Calculated properties

monoclinic KPS3 (C2/m) by PBE -> mean distance d_avg of the 4 nearest atoms from the K site 3.374 Å